{"formula": "tetragonal Fe2B", "sg": "I4/mcm", "case": "at 8 GPa", "experimental value": "Fe2B (I4/mcm) at ambient pressure: band gap = 0 eV (a metal, no gap)", "xc": "HSE06", "calculated bandgap energy [eV]": 0.00}
{"formula": "CsHgBiF6", "sg": "P3", "xc": "r2SCAN", "calculated bandgap energy [eV]": 3.07}
{"formula": "Ta4ZrVN6", "sg": "P-6", "xc": "HSE06", "calculated bandgap energy [eV]": 0.00}
{"formula": "PdCuS2", "sg": "Pmna", "case": "same cell size and shape as PtCuS2", "xc": "HSE06", "calculated bandgap energy [eV]": 0.00}